Simulation summary

Fm-3m LaTe(100) on I41/amd HfSiO4(110) / r2SCAN+rVV10 / closest atomic contact across the interface 2.50 Å / interfacial dipole energy -0.68 eV
Na2HgO2(110) on an InP(110) substrate / r2SCAN+rVV10 / work of separation (WoS) 0.56 J m-2 / closest atomic contact across the interface 2.20 Å / interfacial dipole energy -2.32 eV
Pn-3m SiC2N4(111) on R-3m B6O(0001) / r2SCAN+rVV10 with HSE06 band edges / band offset VBM(SiC2N4) − VBM(B6O) 0.39 eV / band offset CBM(SiC2N4) − CBM(B6O) 3.14 eV
film of Cd(0001) on SrO-ended SrTiO3(001) / r2SCAN+rVV10 with HSE06 band edges / electron barrier height 1.04 eV
t-HfO2(001) (distorted by relaxation) on a rock-salt NbN(100) substrate / r2SCAN+rVV10 (remark: this method missed its lab check) / static dielectric constant ε⊥ of the film perpendicular to its plane 18.7
film of Pd(111) on CaTiO3(001) / r2SCAN+rVV10 / interfacial separation 1.94 Å
crystalline Zr3NbC4 deposited on a-Al2O3 / r2SCAN with HSE06 band edges (remark: a learned potential made the glass; doubtful) / hole barrier height 4.31 eV
monolayer BiITe stacked on monolayer ZrNCl / r2SCAN+rVV10 / binding energy between the layers 11.20 meV/Å² / interlayer spacing 3.577 Å / interface dipole potential step 0.063 eV
SrMg(110) on ZnGeAs2(101) / r2SCAN+rVV10 with HSE06 band edges (remark: this method failed a lab check: a barrier's change between two metals on one substrate) / electron barrier height 0.35 eV / hole barrier height 0.68 eV
Pd3Sn on AlAs(001) / r2SCAN with HSE06 band edges (remark: this method failed its lab check) / electron barrier height 0.86 eV / hole barrier height 1.13 eV
F-43m InAs(110) on F-43m ZnTe(110) / r2SCAN+rVV10 with HSE06 band edges / band offset VBM(InAs) − VBM(ZnTe) 0.15 eV
HfRu(110) on a RbLaS2(10-14) substrate / r2SCAN+rVV10 (remark: this method failed a lab check: work of separation) / work of separation (WoS) 1.46 J m-2
film of Sb(0001) on MoO2(−101) / r2SCAN+rVV10 / interfacial cleavage energy 0.35 J m-2 / min(W_sep, 2γ_metal) 0.35 J m-2 / Young's contact angle 81 deg / interfacial separation 2.57 Å
Be(0001) on LaInO3(010) (orthorhombic perovskite structure) / r2SCAN+rVV10 (remark: the interface didn't stay intact) / interfacial separation 0.63 Å
GaN channel with an a-Si0.8Nb0.2O2.1 dielectric / r2SCAN with hybrid band edges (remark: a learned potential made the glass) / hole injection barrier 2.001 eV
MoGe2(101) on a ScAlO3(001) substrate / r2SCAN+rVV10 (remark: this method failed a lab check: work of separation) / work of separation (WoS) 1.44 J m-2